We ran HSE06 on r2SCAN geometries on an In atom (bonded to 6 O; 3.74 Å from the defect) at an O vacancy (charge +2; the missing O was bonded to 2 In and 2 Ga; nearest metals In at 2.2 Å, Ga at 2.2 Å, Ga at 2.3 Å, In at 2.4 Å and In at 3.0 Å) in amorphous oxide with a metal composition of In:Ga:Zn = 3:2:1 (remark: such values missed their lab check, which had only other elements; a learned potential made the glass; includes a lasting rearrangement of the glass) and found that its quadrupole coupling C_Q of ¹¹⁵In is 316 MHz.

We ran LAK on r2SCAN geometries on an In atom (bonded to 5 O and 1 H; to 5 O without the defect; 1.97 Å from the defect) at an O vacancy holding one H (charge +1; as H on metal; the missing O was bonded to 3 In and 1 Ga; nearest metals In at 2.0 Å, In at 2.2 Å, In at 2.3 Å, Ga at 2.9 Å and In at 3.7 Å) in amorphous indium-gallium oxide (3:1 In:Ga) (remark: such values missed their lab check, which had only other elements; a learned potential made the glass) and found that its quadrupole coupling C_Q of ¹¹⁵In is 197 MHz.

We ran r2SCAN meta-GGA on an In atom (bonded to 6 O; 2.63 Å from the defect) at interstitial H (charge -1; as H on metal; nearest metals In at 1.8 Å, Ga at 2.4 Å, In at 2.6 Å, In at 3.2 Å and Zn at 3.4 Å) in amorphous oxide with a metal composition of In:Ga:Zn = 2:1:1 (remark: such values missed their lab check, which had only other elements; a learned potential made the glass; usually not the lowest form at this charge; includes a lasting rearrangement of the glass; the sign means little, as η is near 1) and found that its quadrupole coupling C_Q of ¹¹⁵In is 229 MHz and its field-gradient asymmetry η is 0.96.

We ran LAK on r2SCAN geometries on an In atom (bonded to 5 O and 1 H; to 6 O without the defect; 2.24 Å from the defect) at an O vacancy holding two H (charge +2; as one H on metal and a hydroxyl; the missing O was bonded to 3 In and 1 Ga; nearest metals Ga at 1.8 Å, In at 2.3 Å, In at 2.3 Å, In at 2.3 Å and In at 3.5 Å) in amorphous In-Ga-Zn oxide (In:Ga:Zn = 5:1:3) (remark: such values missed their lab check, which had only other elements; a learned potential made the glass; the sign means little, as η is near 1) and found that its quadrupole coupling C_Q of ¹¹⁵In is -211 MHz.

When an In atom (bonded to 6 O at 2.13 to 2.39 Å) in amorphous In-Ga-Zn oxide (In:Ga:Zn = 3:1:1) (defect-free, quenched sample 1) is calculated with r2SCAN meta-GGA (remark: such values missed their lab check, which had only other elements; a learned potential made the glass), the quadrupole coupling C_Q of ¹¹⁵In is 158 MHz and the field-gradient asymmetry η is 0.72.

We ran LAK on r2SCAN geometries on an In atom (bonded to 4 O at 2.05 to 2.11 Å) in underdense amorphous InGaZnO<sub>4</sub> of density 5.53 g/cm³ (sample 3, generated by quenching, no defect introduced) (remark: such values missed their lab check, which had only other elements; a learned potential made the glass) and found that its quadrupole coupling C_Q of ¹¹⁵In is -135 MHz.

We ran LAK on r2SCAN geometries on an In atom (bonded to 6 O at 2.03 to 2.39 Å) in amorphous In<sub>2</sub>O<sub>3</sub> (a-In<sub>2</sub>O<sub>3</sub>) (sample 3, generated by quenching, no defect introduced) (remark: such values missed their lab check, which had only other elements; a learned potential made the glass) and found that its quadrupole coupling C_Q of ¹¹⁵In is -310 MHz.

We ran r2SCAN with semicore states on an In atom (bonded to 6 O at 2.10 to 2.38 Å) in amorphous indium-gallium oxide (2:1 In:Ga) (sample 2, generated by quenching, no defect introduced) (remark: such values missed their lab check, which had only other elements; a learned potential made the glass) and found that its quadrupole coupling C_Q of ¹¹⁵In is -244 MHz.

When an In atom (bonded to 5 O; 2.54 Å from the defect) at an O vacancy holding two H (charge +2; as one H on metal and a hydroxyl; the missing O was bonded to 3 In and 1 Zn; nearest metals Zn at 2.1 Å, In at 2.1 Å, In at 2.2 Å, In at 2.7 Å and Zn at 2.8 Å) in amorphous In-Zn oxide (In:Zn = 1:3) is calculated with HSE06 on r2SCAN geometries (remark: such values missed their lab check, which had only other elements; a learned potential made the glass), the quadrupole coupling C_Q of ¹¹⁵In is 150 MHz.

When an In atom (bonded to 5 O; 3.92 Å from the defect) at an O vacancy (charge 0; the missing O was bonded to 2 In and 2 Zn; nearest metals In at 2.1 Å, Zn at 2.1 Å, Zn at 2.6 Å, In at 3.2 Å and In at 3.5 Å) in amorphous In-Ga-Zn oxide (In:Ga:Zn = 4:2:3) is calculated with r2SCAN meta-GGA (remark: such values missed their lab check, which had only other elements; a learned potential made the glass; it may ionize in a larger cell; includes a lasting rearrangement of the glass), the quadrupole coupling C_Q of ¹¹⁵In is 193 MHz and the field-gradient asymmetry η is 0.74.

We ran HSE06 on r2SCAN geometries on an In atom (bonded to 5 O and 1 H; to 6 O without the defect; 1.95 Å from the defect) at an O vacancy holding one H (charge -1; as H on metal; the missing O was bonded to 3 In and 1 Zn; nearest metals In at 1.7 Å, In at 2.3 Å, In at 2.5 Å, In at 2.5 Å and Zn at 3.5 Å) in amorphous In-Zn oxide (In:Zn = 1:1) (remark: such values missed their lab check, which had only other elements; a learned potential made the glass; it may ionize in a larger cell; metals trap two of the electrons, and in HSE06 such forms are almost never as stable as charge +1) and found that its quadrupole coupling C_Q of ¹¹⁵In is 116 MHz.

When an In atom (bonded to 5 O at 2.02 to 2.26 Å) in amorphous In-Ga-Zn oxide (In:Ga:Zn = 1:1:4) (defect-free, quenched sample 2) is calculated with r2SCAN meta-GGA (remark: such values missed their lab check, which had only other elements; a learned potential made the glass), the quadrupole coupling C_Q of ¹¹⁵In is -163 MHz and the field-gradient asymmetry η is 0.34.

When an In atom (bonded to 5 O at 2.09 to 2.27 Å) in amorphous oxide with a metal composition of In:Ga:Zn = 10:1:1 (sample 2, generated by quenching, no defect introduced) is calculated with HSE06 on r2SCAN geometries (remark: such values missed their lab check, which had only other elements; a learned potential made the glass), the quadrupole coupling C_Q of ¹¹⁵In is -133 MHz.

When an In atom (bonded to 5 O at 2.07 to 2.25 Å) in amorphous oxide with a metal composition of In:Ga:Zn = 2:2:1 (sample 1, generated by quenching, no defect introduced) is calculated with r2SCAN meta-GGA (remark: such values missed their lab check, which had only other elements; a learned potential made the glass), the quadrupole coupling C_Q of ¹¹⁵In is 310 MHz and the field-gradient asymmetry η is 0.33.

We ran r2SCAN with semicore states on an In atom (bonded to 7 O at 2.10 to 2.64 Å) in amorphous oxide with a metal composition of In:Ga:Zn = 3:1:2 (sample 7, generated by quenching, no defect introduced) (remark: such values missed their lab check, which had only other elements; a learned potential made the glass) and found that its quadrupole coupling C_Q of ¹¹⁵In is 288 MHz.

We ran r2SCAN meta-GGA on an In atom (bonded to 6 O at 2.07 to 2.37 Å) in amorphous indium-zinc oxide (5:1 In:Zn) (sample 2, generated by quenching, no defect introduced) (remark: such values missed their lab check, which had only other elements; a learned potential made the glass) and found that its quadrupole coupling C_Q of ¹¹⁵In is -165 MHz and its field-gradient asymmetry η is 0.83.